Formula & Symmetry & Case & Method & Remark & Result & measured \\
\hline
Mo₄Ti & I4/m, no. 87 & (110) slab, 10.0-Å-thick slab & LDA & - & work function 3.72 eV & - \\
SnGe & P3m1 & (11-20) surface, 6.5 Å film, hydrogen-capped & PBEsol & - & slab thickness between the outermost non-H nuclei 4.639 Å; closest contact distance among atoms other than hydrogen 2.462 Å & - \\
ZnSiPAs & Cc, no. 9 & (010) slab, 11.6-Å-thick slab & r2SCAN & - & surface formation energy 0.87 J/m2 & - \\
NiPt & R-3m & (10-10) surface, 5.4 Å film & PBEsol & - & D(E) averaged from about 0.2 eV below to about 0.2 eV above EF 1.619 states/eV per atom; spin polarisation of the electronic states near the Fermi level -58.75 %; maximum local spin moment 0.904 μB & - \\
MoWO₅ & Amm2, no. 38 & (010) slab, 7.5-Å-thick slab & r2SCAN & doubtful & D(E) averaged from about 0.2 eV below to about 0.2 eV above EF 0.287 states/eV per atom & - \\
rosiaite-type SrSb₂O₆ & - & (10-11) slab, 7.0-Å-thick slab & PBEsol & - & surface formation energy 0.88 J/m2 & - \\
NaNCO & R3m, no. 160 & Mg incorporated on the Na sublattice, site fraction 1/8 & LDA & - & computed max. energy gap near EF 3.817 eV; computed highest occupied to lowest unoccupied eigenvalue gap 0.000 eV & - \\
α-PbF₂ & - & (010) slab, 9.6-Å-thick slab & PBEsol & - & computed band gap 4.13 eV & bulk PbF2 (CaF2 type, Fm-3m): band gap = 5.0 eV (approximate) \\